Simulation summary

crystal, system, method, remark, passivation reaction energy (negative if exothermic) exchanging atoms with orthorhombic S8 and grey As (Fermi level at mid-gap of GaAs) [eV]
As dangling bond (backed by two Ga and one Al) with S in place of the As near the interface of Al2O3 on As-terminated GaAs(001), "in GaAs, 1.0 Å from the lower As-terminated GaAs(001)/Al₂O₃ interface (no. 2)", HISS, one site in one model; not checked against measurements, -0.77